Calculated properties

## Ru (P6_3/mmc), ordered alloy with Si on 1 of 16 Ru sites, neutral Ru15Si cell of symmetry P-6m2
RPBE results
mean a-axis lattice parameter in terms of the host cell: 2.732 Å
average lattice constant ⟨c⟩ in terms of the host cell: 4.301 Å

## Ge (Fd-3m), ordered alloy with Al on 1 of 16 Ge sites, neutral Ge15Al cell of symmetry F-43m
RPBE results
mean a-axis lattice parameter in terms of the host cell: 5.824 Å